DFT results

bare TiN(100) substrate compared with an amorphous Si3N4 substrate exposing 4.3 NH2 and 4.3 NH sites per nm², initial uptake of bis(cyclopentadienyl)ruthenium after the inhibitor trimethoxy(propyl)silane (100 Pa; a full layer wherever it stays), p_precursor = 10 Pa by transition-state theory on optB88-vdW//r²SCAN+rVV10 (no better than guessing on published processes) (remark: r2SCAN+rVV10 missed its lab check on sticking probabilities; first steps on ideal surfaces, not a film's selectivity; one patch of a glass that a learned potential made; the limits are for a further step that takes 1 s or no time; the slab has a lower form; this approach missed its lab check on selectivity) -> lower bound of log10 of the TiN(100)-to-Si3N4 uptake-rate ratio at 250 °C 8.9, lower bound of log10 of the TiN(100)-to-Si3N4 uptake-rate ratio at 350 °C 7.7, upper bound on log10(r_TiN(100)/r_Si3N4) at 250 °C 12.5, upper bound on log10(r_TiN(100)/r_Si3N4) at 350 °C 10.7